We ran PET-OMat-S (machine-learned potential) on ordered Mg0.5Cd0.5Se [P3m1] (in the MgZnSe2 lattice) and found that its single-crystal elastic constant C44 is 10.47 GPa.